Computed values

At the r²SCAN level, TaPtGa (space group F4̄3m) shows an electron effective mass of 0.25 m_e.
According to r2SCAN+rVV10, Sr2BiSnSe5 (space group Cmc21) has a field gradient Vzz (Bi) of 19.2 ×10²¹ V/m², a field gradient's asymmetry (Bi) of 0.78, a quadrupole coupling size (Bi) of 195 MHz, a highest NQR line (Bi) of 30.9 MHz, a field gradient Vzz (Sn) of -11.8 ×10²¹ V/m² and a field gradient's asymmetry (Sn) of 0.91.
According to r²SCAN, Al₄CO₄ (space group Cmc2₁) has an electron mass (along c) of 0.40 m_e, an electron mass (along a) of 0.40 m_e and an electron mass (along b) of 0.41 m_e.
At the r2SCAN+U+rVV10 level, Na₂MnBr₂Cl₂ (space group Cmmm) shows a magnetic moment of 0.0 μB/atom.
At the r2SCAN + SOC level, C₁₃H₁₀BrN₃ (space group P2₁) shows a valence spin splitting of 0.00 meV and a conduction spin splitting of 0.00 meV.
At the r²SCAN level, Ti₆WFe₅ (space group Immm) shows a states at Fermi level with spin-orbit coupling of 0.71 per eV per atom and a cohesive energy with spin-orbit coupling of 4.99 eV/atom.
At the r2SCAN+rVV10 level, Na₂H₄TeO₆ (space group C2/c) shows an electron mass (normal to the ab plane) of 0.53 m_e, an electron mass (along a) of 0.54 m_e and an electron mass (along b) of 0.56 m_e.
At the r²SCAN level, Ni₄Ir₂Pt₃ (space group C2/m) shows a magnetisation of 0.57 T and a spin polarisation at Fermi level of -49 %.